Calculations on Sr$_3$In$_3$Ga$_2$ (space group Cmcm, orthorhombic) with DFT (r2SCAN) yield a reflectivity (450 nm) of 61 %, a reflectivity (550 nm) of 59 %, a reflectivity (633 nm) of 56 % and a reflectivity (650 nm) of 56 %.